Calculated properties

H-terminated Si(100)-(2×1) (one H per dimer atom), adsorbed product of the step Si-H* + SbCl3 → Si-SbCl2* + HCl, surface coverage 0.85 nm⁻²; r2SCAN on r2SCAN+rVV10 geometries (remark: the product may have lower forms); change in vacuum level on adsorption (after minus before) -0.03 eV
Co(CH3C(O)CC(CH3)O)(acac)* → Co(acac)* + CH3C(O)CC(CH3)O* on the Co/Si-terminated CoSi2(110) surface, acac: acetylacetonate; harmonic transition-state theory on r2SCAN+rVV10//rev-vdW-DF2 (remark: the same calculation in rev-vdW-DF2 missed its lab check on barriers; the surface itself rearranges; the barrier may be too low, as DFT didn't follow the whole path; the barrier may be far too high, as the path may not begin at the reactant's lowest pose); log10 of the reverse rate constant in s⁻¹ at 300 °C, per site at unit coverages -7.0
(2×1) Ge(100) with H on every dimer atom, one each, plus 3.1 adsorbed HCl per nm², removal of one surface atom as GeCl2(g), 1.28 nm² surface cell; r2SCAN+rVV10 (remark: not checked against measurements; a rebuilt layer, which a real surface needn't reach; an upper bound); ΔE_rem (minimum over sites found, any ligands supplied by the surface) 1.06 eV
amorphous In-Ga-Zn-O (In:Ga:Zn = 3:2:1), O atom (bonded to 3 In and 1 Ga; 3.17 Å from the defect) at an O vacancy (charge +2; the missing O was bonded to 1 In, 1 Ga and 2 Zn; nearest metals In at 2.2 Å, Zn at 2.3 Å, Ga at 2.5 Å, Zn at 2.6 Å and In at 3.6 Å); LAK on r2SCAN geometries (remark: such values missed their lab check; a learned potential made the glass; includes a lasting rearrangement of the glass); ¹⁷O C_Q 2.84 MHz
CH3CH2I on Cp-precovered Ru(0001) (1.9 Cp/nm²), surface cell area 1.59 nm²; optB88-vdW//rev-vdW-DF2 (remark: the same calculation in rev-vdW-DF2 missed its lab check on clean surfaces; the clean surface's cell may differ in width); change in adsorbate binding energy from the clean surface (positive = weakened, negative = strengthened) 0.14 eV
gaseous SiCl2(NH2)2, name: diaminodichlorosilane; binary-encounter-Bethe (BEB) theory on G0W0 levels//ωB97X-D3(BJ) (remark: not checked against measurements); Maxwellian electron-impact ionization rate coefficient at Te = 2 eV 2.9e-16 m³/s; Maxwellian electron-impact ionization rate coefficient at Te = 3 eV 2.7e-15 m³/s; Maxwellian electron-impact ionization rate coefficient at Te = 5 eV 1.9e-14 m³/s; Maxwellian electron-impact ionization rate coefficient at Te = 10 eV 1e-13 m³/s
AlH(CH3)2 adsorbed on Al-terminated RuAl(100) precovered with 2.5 Me-amd per nm², 1.61 nm² cell, Me-amd: N,N'-dimethylacetamidinate; rev-vdW-DF2; sum of net atomic Bader charges over the adsorbate -0.39 e; work function shift upon adsorption 0.22 eV; highest harmonic wavenumber of the adsorbate 3008 cm^-1
3R-molybdenum disulphide (space group R3m), point defect B_i; r2SCAN+rVV10 (remark: the spin is unsure; a lower state may be missing); no. of unpaired e⁻ (charge -2) 1
Mo((CH3)3CN)2Cl2 adsorbed on Mo(110) precovered with 2.3 (CH3)3CN per nm², surface cell area 1.75 nm²; optB88-vdW//rev-vdW-DF2 (remark: the same calculation in rev-vdW-DF2 missed its lab check on clean surfaces; it may split as it lands; an adsorbed state may be short-lived); change in adsorbate binding energy from the clean surface (positive = weakened, negative = strengthened) 1.98 eV
α-cristobalite SiO2(101) surface with 2.4 OSi(CH3)3 and 2.4 OH groups per nm², Si atom (in a molecule with no bond to the surface; bonded to 3 O and C) of intact adsorbed (3-aminopropyl)triethoxysilane, surface coverage 0.61 nm⁻²; HSE06 ΔSCF on r2SCAN+rVV10 geometries (remark: its lab check passed, but had no case like this; one of several forms of this termination); EB(Si 2p3/2) (adsorbate-free surface E_vac = 0, calibrated to one experimental line) 106.54 eV; silicon 2p3/2 core-electron binding energy shift (ΔCEBE) from the same level in the substrate -1.33 eV
2-atom Bi cluster on θ-TaN(0001) with a full layer of NH in the sites of the next N, lowest-energy isomer identified, without surface reaction; PBEsol (remark: the same calculation in r2SCAN+rVV10 missed its lab check; an idealized termination); per-atom atomisation energy of the adsorbed cluster into gas-phase atoms, leaving the clean slab 1.69 eV
O vacancy in the near-interface region of amorphous HfO2 on a single WS2 layer, 6.1 Å from interface 2 on the amorphous HfO2 side, site bound to 3 Hf, Fermi energy at the valence band edge of the WS2 monolayer, chemical potential from molecular O2; r2SCAN+rVV10 (remark: one site in one model; not checked against measurements); formation energy for a defect charge of +1 4.23 eV; formation energy for a defect charge of 0 6.61 eV